| Crystal | Case | Theory | Remark | Result |
|---|---|---|---|---|
| a-HfO2 functionalized with OH at 6.7 groups/nm² | F atom (bonded to Hf, and to Hf of the surface; one of 3 alike) of intact adsorbed HfF4, at a coverage of 0.84/nm² | PBEsol ΔSCF on r²SCAN+rVV10 geometries | not checked against measurements; one small patch, and a learned potential made the glass | F 1s binding energy shift relative to F bonded to Hf in gas-phase HfF4 -3.30 eV |
| hydroxylated α-cristobalite SiO2(101) (single silanols, 4.9 OH/nm²) | F atom (in F4H2NW; bonded to W; accepting 2 H bonds from O; one of 4 alike) of the adsorbed product of the step O-WF5* + NH3 → O-WF4(NH2)* + HF (earlier: WF6 binds at O-H and loses F as HF), at a coverage of 0.61/nm² | PBEsol ΔSCF on r²SCAN+rVV10 geometries | not checked against measurements; the product may have lower forms | F 1s binding energy shift relative to F bonded to W in gas-phase WF6 -2.03 eV |